Simulation summary

HCl [I4mm, #107], P = 1.5 GPa by HSE => calculated min. direct gap 6.858 eV
Fe-Pd-Ni compound Fe2Pd2Ni5 [C2/m, #12], +3% (010) biaxial strain by GGA-PBEsol => calculated E_gap 0.00 eV
platinum oxide PtO [Fm-3m, #225] by SCAN (remark: doubtful: it includes the strain energy of another functional's geometry) => energy difference ΔE with respect to the P42/m phase 841.5 meV/atom
Pb3HgSSe3 [Cm] by DFT-LDA => cell volume per atom 26.2 A^3/atom
FeCo2Si [P4/mmm], on the lattice of FeCo2Ga by r²SCAN => net spin moment 1.48 μB/atom; vs experimental value: unstrained FeCo2Si (L2_1): saturation moment per atom = 1.5 μB
Sc3Ni4Zn2 [C2/m] by DFT-LDA => density of electronic states g(E) within roughly 0.2 eV on either side of the Fermi level 0.577 states/eV per atom
Mg-Sc-Rh compound MgSc2Rh [P4/mmm, #123] by DFT-LDA => cell volume per atom 18.9 A^3/atom
Zr-Cu compound ZrCu8 [I4/mmm, #139] by EAM (force field) (remark: without LO-TO splitting) => highest phonon wavenumber at q = 0 (without LO–TO splitting) 262 cm⁻¹